Calculated properties

Q: What does the study of doping limits (r²SCAN+rVV10, against HSE06's band edges) give for ordered In0.875Al0.125As [P21212]?
A: The EF − EV at the p-type doping limit is -0.43 eV and the n-type dopability limit below the conduction-band minimum (CBM) is -0.99 eV.

Q: What does r²SCAN+rVV10 give for BrI2Li3 [Cmc21]?
A: The calculated band gap is 5.05 eV.

Task: estimate the r2SCAN result for V_Y^0 in BeOs3Si4Y2 [P-4m2] (in the yttrium-rich limit).
Answer: formation energy 4.66 eV

Q: What does r2SCAN give for B3Mo3Ni [Cmcm]?
A: The shear modulus is 202 GPa and the modulus of elasticity in tension is 500 GPa.

Q: What does PBEsol give for the (0001) facet of CdGa3GeY2 [P-3m1]?
A: The work function φ is 3.72 eV.

Task: estimate the r²SCAN+rVV10 result for the (110) surface of Mg3ZnO4 [Pm-3m].
Answer: specific surface energy 1.83 J/m^2

Task: estimate the r2SCAN result for C4RbSe8Ta8 [P3m1].
Answer: K0 46 GPa

Q: What does r²SCAN+rVV10 give for TlV3O8 [P21/m]?
A: The magnetic moment per atom is 0.00 Bohr magnetons per atom.